Simulation summary

compound & symmetry & case & functional & remark & result \\
\hline
Pb2HfNbO6 & #225 & - & HSE & doubtful: it includes the strain energy of another functional's geometry & energy difference ΔE with respect to the P4/mmm phase 5.05 meV per atom \\
Sr3Ca5Ni2S12 & R32 & -2.4% biaxial strain in the (11-20) plane & r²SCAN & - & hole conductivity effective mass (directional harmonic mean) 0.630 m_e; strain energy per atom 8.602 meV per atom; mean in-plane stress σ$_{∥}$ (positive = tensile) -2.588 GPa \\
Ni$_{3}$Te$_{4}$ & R$\bar{3}$m, #166 & under 10 GPa & r²SCAN & - & volume change -10.68 % \\
Sc$_{3}$Ga$_{2}$Al$_{2}$N$_{7}$ & R3m, #160 & - & GGA-PBEsol & - & average electron effective mass 0.38 m_e \\
zinc-blende BP & F$\bar{4}$3m, #216 & - & WC & - & hole conductivity effective mass (directional harmonic mean) 0.281 m_e \\
AgCu$_{2}$SnSe$_{4}$ & I$\bar{4}$2m, #121 & - & SCAN+rVV10 & - & near-Fermi-level density of states (DOS, window half-width ≈ 0.2 eV) 0.562 states/eV per atom \\
La4As2SSe2 & C2/m & -1% uniaxial strain along [010] & HSE & - & calculated band gap E$_{g}$ 0.00 eV \\
RhBiSe & P2$_{1}$3, #198 & under 3 GPa & GGA-PBEsol & - & V/N 20.2 Å³/atom \\
Cd$_{2}$OTe & I$\bar{4}$2d, #122 & +1.5% (100) biaxial strain & PET-OMAD-S (machine-learned potential) & - & strain energy per atom 1.092 meV per atom; mean in-plane stress σ$_{∥}$ (positive = tensile) 0.553 GPa \\
NaRuBiSbO6 & R3 & +1.2% biaxial strain in the (0001) plane & GGA-PBEsol & - & near-Fermi-level density of states (DOS, window half-width ≈ 0.2 eV) 0.446 states/eV per atom; spin polarisation near the Fermi level -96.64 %; largest on-site spin moment 0.794 μB; strain energy per atom 2.572 meV per atom; mean in-plane stress σ$_{∥}$ (positive = tensile) 2.693 GPa \\
TiW$_{4}$Si$_{3}$C$_{8}$ & P3m1, #156 & - & SCAN & doubtful: it includes the strain energy of another functional's geometry & ΔE$_{f}$ 0.29 eV/atom \\
Mg$_{3}$ZnPb$_{2}$S$_{4}$Se$_{2}$ & P1, #1 & (001) in-plane biaxial strain of +1.5%, no out-of-plane cell relaxation & optB88-vdW & - & calculated band gap E$_{g}$ 1.99 eV \\